DFT results

Compound  Symmetry  System  Method  Remark  Work function φ [eV]
TaNbN2(11-20) slab  No. 187  7.4 Å film  PBE  -  4.02
Ge5SiAsP5  -  neutral P vacancy (site 2 of 5) in a sheet, 36-atom cell  LDA  doubtful  5.18
L10 FeNi  P4/mmm  (110) surface, 8.7 Å film  r2SCAN  -  4.62
umangite (Cu3Se2)  -  (100) facet, 6.4 Å film  r2SCAN  -  5.54
Sr2CuO2Br2(100) slab  No. 139  6.0 Å film  LDA  -  4.45
BiSbSTe2  R3m  sheet, 3 layers  PBE+D4  doubtful  5.82
MoGeSi  P21/m  (010) surface, 5.1 Å film  PBE  -  4.57
HfTiSe4  -  La substituting for Hf in a sheet, 1 in 6  PBEsol  doubtful  5.62
Ti2N  I41/amd  (001) surface, 8.7 Å film  LDA  -  3.83
Ti3CN2(10-10) slab  No. 164  7.9 Å film  optB88-vdW  -  4.15
TaMo2  Fmmm  (110) surface, 3.9 Å film  AM05  -  3.69
NiAs-type NiBi(11-20) slab  -  8.2 Å film  PBE  -  4.07